r²SCAN run on Sc4YSi4 (P2_12_12_1, No. 19) finished: number of 4d electrons per yttrium atom in filled states = 2.2, yttrium 4d band centre (filled states only, Fermi level at zero) = -2.39 eV, number of 3d electrons per scandium atom in filled states = 1.9, scandium 3d band centre (filled states only, Fermi level at zero) = -1.83 eV, number of 3p electrons per silicon atom in filled states = 3.2, silicon 3p band centre (filled states only, Fermi level at zero) = -2.69 eV
r²SCAN run on GaCoRh2 (Fm-3m, No. 225) finished: number of 4p electrons per gallium atom in filled states = 2.3, gallium 4p band centre (filled states only, Fermi level at zero) = -3.95 eV
r²SCAN run on HfTi3Pd2 (P4mm) finished: number of 5d electrons per hafnium atom in filled states = 3.1, hafnium 5d band centre (filled states only, Fermi level at zero) = -1.87 eV, number of 3d electrons per titanium atom in filled states = 2.8, titanium 3d band centre (filled states only, Fermi level at zero) = -1.51 eV, number of 4d electrons per palladium atom in filled states = 9.2, palladium 4d band centre (filled states only, Fermi level at zero) = -4.00 eV
r²SCAN run on ZnAuRhSc (I-4m2, No. 119) finished: number of 3d electrons per scandium atom in filled states = 2.0, scandium 3d band centre (filled states only, Fermi level at zero) = -2.74 eV, number of 4d electrons per rhodium atom in filled states = 8.6, rhodium 4d band centre (filled states only, Fermi level at zero) = -2.36 eV, number of 5d electrons per gold atom in filled states = 9.6, gold 5d band centre (filled states only, Fermi level at zero) = -5.54 eV
r²SCAN run on In3Pt2Ba3 (Cmcm, No. 63) finished: number of 5p electrons per indium atom in filled states = 2.4, indium 5p band centre (filled states only, Fermi level at zero) = -2.05 eV
r2SCAN+U+rVV10 run on MoRb2OBr5 (I4mm, No. 107) finished: number of 4p electrons per bromine atom in filled states = 5.5, normalized first moment of the occupied Br 4p projected density of states about the VBM = -1.75 eV
r²SCAN run on GaSbO3 (Cc, No. 9) finished: number of 4s electrons per gallium atom in filled states = 0.5, normalized first moment of the occupied Ga 4s projected density of states about the VBM = -6.71 eV, number of 4p electrons per gallium atom in filled states = 0.8, normalized first moment of the occupied Ga 4p projected density of states about the VBM = -4.48 eV, number of 5s electrons per antimony atom in filled states = 1.6, normalized first moment of the occupied Sb 5s projected density of states about the VBM = -6.19 eV
r²SCAN run on Y2Pt4Ga3 (Cmce) finished: number of 4d electrons per yttrium atom in filled states = 2.0, yttrium 4d band centre (filled states only, Fermi level at zero) = -3.11 eV, number of 5d electrons per platinum atom in filled states = 9.0, platinum 5d band centre (filled states only, Fermi level at zero) = -3.76 eV, number of 4s electrons per gallium atom in filled states = 1.1, gallium 4s band centre (filled states only, Fermi level at zero) = -7.36 eV
r²SCAN run on Ga4MgY (P-6m2, No. 187) finished: number of 4d electrons per yttrium atom in filled states = 2.3, yttrium 4d band centre (filled states only, Fermi level at zero) = -2.79 eV, number of 4s electrons per gallium atom in filled states = 1.1, gallium 4s band centre (filled states only, Fermi level at zero) = -6.99 eV, number of 4p electrons per gallium atom in filled states = 2.3, gallium 4p band centre (filled states only, Fermi level at zero) = -3.69 eV
r²SCAN run on NaCl-type AmP finished: number of 6d electrons per americium atom in filled states = 2.0, number of 5f electrons per americium atom in filled states = 6.4, americium 5f band centre (filled states only, Fermi level at zero) = -0.47 eV, number of 3p electrons per phosphorus atom in filled states = 3.5, phosphorus 3p band centre (filled states only, Fermi level at zero) = -1.68 eV
r²SCAN run on In4Rh2LaCa (Amm2, No. 38) finished: number of 5d electrons per lanthanum atom in filled states = 2.2, lanthanum 5d band centre (filled states only, Fermi level at zero) = -2.63 eV, number of 4f electrons per lanthanum atom in filled states = 0.2, lanthanum 4f band centre (filled states only, Fermi level at zero) = -1.72 eV, number of 4d electrons per rhodium atom in filled states = 8.5, rhodium 4d band centre (filled states only, Fermi level at zero) = -2.22 eV
r²SCAN run on YPt2Au (P4/mmm) finished: number of 4d electrons per yttrium atom in filled states = 2.2, yttrium 4d band centre (filled states only, Fermi level at zero) = -4.35 eV, number of 5d electrons per platinum atom in filled states = 9.1, platinum 5d band centre (filled states only, Fermi level at zero) = -3.78 eV, number of 5d electrons per gold atom in filled states = 9.6, gold 5d band centre (filled states only, Fermi level at zero) = -5.61 eV
r2SCAN+U run on PuSr6O8 (Fm-3m, No. 225) finished: number of 6d electrons per plutonium atom in filled states = 1.5, normalized first moment of the occupied Pu 6d projected density of states about the VBM = -3.27 eV, number of 5f electrons per plutonium atom in filled states = 4.8, normalized first moment of the occupied Pu 5f projected density of states about the VBM = -1.14 eV, number of 2p electrons per oxygen atom in filled states = 5.2, normalized first moment of the occupied O 2p projected density of states about the VBM = -2.46 eV
r²SCAN run on Fe4SrP12 skutterudite finished: number of 3d electrons per iron atom in filled states = 7.1, iron 3d band centre (filled states only, Fermi level at zero) = -1.50 eV, number of 3p electrons per phosphorus atom in filled states = 3.5, phosphorus 3p band centre (filled states only, Fermi level at zero) = -3.93 eV
r2SCAN+U run on K3USi2O8 (P-3m1) finished: number of 3p electrons per potassium atom in filled states = 6.0, normalized first moment of the occupied K 3p projected density of states about the VBM = -12.21 eV, number of 6d electrons per uranium atom in filled states = 1.7, normalized first moment of the occupied U 6d projected density of states about the VBM = -4.07 eV, number of 5f electrons per uranium atom in filled states = 2.5, normalized first moment of the occupied U 5f projected density of states about the VBM = -1.60 eV
r²SCAN run on SrMgSn6 (Amm2) finished: number of 5s electrons per tin atom in filled states = 1.6, tin 5s band centre (filled states only, Fermi level at zero) = -6.89 eV, number of 5p electrons per tin atom in filled states = 2.7, tin 5p band centre (filled states only, Fermi level at zero) = -2.79 eV
r2SCAN+rVV10 run on C6H8Cl2F3N3 (Cmcm, No. 63) finished: number of 3p electrons per chlorine atom in filled states = 5.7, normalized first moment of the occupied Cl 3p projected density of states about the VBM = -2.31 eV, number of 2p electrons per fluorine atom in filled states = 5.0, normalized first moment of the occupied F 2p projected density of states about the VBM = -7.23 eV
r2SCAN+rVV10 run on GaCu2Te2Se (Cc, No. 9) finished: number of 3d electrons per copper atom in filled states = 9.7, copper 3d band centre (filled states only, Fermi level at zero) = -2.51 eV, number of 4s electrons per gallium atom in filled states = 1.1, gallium 4s band centre (filled states only, Fermi level at zero) = -7.25 eV, number of 4p electrons per gallium atom in filled states = 1.8, number of 5s electrons per tellurium atom in filled states = 1.8
r²SCAN run on Ga2PtLaGe (I4mm, No. 107) finished: number of 5d electrons per lanthanum atom in filled states = 2.1, lanthanum 5d band centre (filled states only, Fermi level at zero) = -2.72 eV, number of 4f electrons per lanthanum atom in filled states = 0.2, lanthanum 4f band centre (filled states only, Fermi level at zero) = -1.74 eV, number of 5d electrons per platinum atom in filled states = 8.9, platinum 5d band centre (filled states only, Fermi level at zero) = -3.95 eV
r²SCAN run on Al3ScY5 (P-62m, No. 189) finished: number of 4d electrons per yttrium atom in filled states = 2.1, yttrium 4d band centre (filled states only, Fermi level at zero) = -1.42 eV, number of 3d electrons per scandium atom in filled states = 1.7, scandium 3d band centre (filled states only, Fermi level at zero) = -0.98 eV, number of 3p electrons per aluminum atom in filled states = 2.5, aluminum 3p band centre (filled states only, Fermi level at zero) = -1.58 eV
r2SCAN+rVV10 run on C7H12Cl3NO4S (P-1, No. 2) finished: number of 2p electrons per carbon atom in filled states = 2.5, normalized first moment of the occupied C 2p projected density of states about the VBM = -5.96 eV, number of 1s electrons per hydrogen atom in filled states = 0.6, normalized first moment of the occupied H 1s projected density of states about the VBM = -6.46 eV, number of 2p electrons per oxygen atom in filled states = 4.6, normalized first moment of the occupied O 2p projected density of states about the VBM = -4.55 eV
r²SCAN run on KB6 (Pm-3m) finished: number of 3p electrons per potassium atom in filled states = 6.0, potassium 3p band centre (filled states only, Fermi level at zero) = -12.37 eV, number of 2p electrons per boron atom in filled states = 2.4, boron 2p band centre (filled states only, Fermi level at zero) = -3.26 eV
r²SCAN run on Ag2CoRb3H9 (R-3m, No. 166) finished: number of 4p electrons per rubidium atom in filled states = 6.0, rubidium 4p band centre (filled states only, Fermi level at zero) = -11.14 eV, number of 3d electrons per cobalt atom in filled states = 7.9, cobalt 3d band centre (filled states only, Fermi level at zero) = -1.25 eV, number of 4d electrons per silver atom in filled states = 9.8, silver 4d band centre (filled states only, Fermi level at zero) = -4.15 eV
r²SCAN run on ZnEu (Pm-3m, No. 221) finished: number of 5d electrons per europium atom in filled states = 2.1, europium 5d band centre (filled states only, Fermi level at zero) = -1.81 eV, number of 4f electrons per europium atom in filled states = 6.8, europium 4f band centre (filled states only, Fermi level at zero) = -0.47 eV, number of 3d electrons per zinc atom in filled states = 9.9, zinc 3d band centre (filled states only, Fermi level at zero) = -7.19 eV